Calculated properties

1. BaGeP in P-6m2: PET-MAD-S 1.6 (machine-learned potential) shear modulus (VRH average) 11.77 GPa, aggregate Young's modulus Y (VRH) 32.61 GPa, elastic stiffness coefficient c11 62.22 GPa, elastic stiffness coefficient c12 58.54 GPa, elastic stiffness coefficient c13 25.75 GPa, elastic stiffness coefficient c33 84.37 GPa
2. AlLaSe2 in No. 31: PET-OMat-S (machine-learned potential) shear modulus (VRH average) 33.86 GPa, aggregate Young's modulus Y (VRH) 83.66 GPa, isotropic Poisson ratio (VRH) 0.235, speed of sound (longitudinal, polycrystalline) 4.232 km s⁻¹, transverse acoustic velocity vT in polycrystalline form 2.489 km s⁻¹, Debye temperature derived from elastic moduli 282.4 K
3. Hf3SnZn2 in No. 123: PET-OMat-S (machine-learned potential) shear modulus (VRH average) 33.64 GPa, aggregate Young's modulus Y (VRH) 90.90 GPa, elastic stiffness coefficient c11 146.3 GPa, elastic stiffness coefficient c12 75.58 GPa, elastic stiffness coefficient c13 85.18 GPa, elastic stiffness coefficient c33 130.5 GPa
4. GePb2SiTe8 in No. 12: MACE-MPA-0 (machine-learned potential) shear modulus (VRH average) 7.93 GPa, aggregate Young's modulus Y (VRH) 21.76 GPa, isotropic Poisson ratio (VRH) 0.372, speed of sound (longitudinal, polycrystalline) 2.517 km s⁻¹, transverse acoustic velocity vT in polycrystalline form 1.135 km s⁻¹, Debye temperature derived from elastic moduli 117.0 K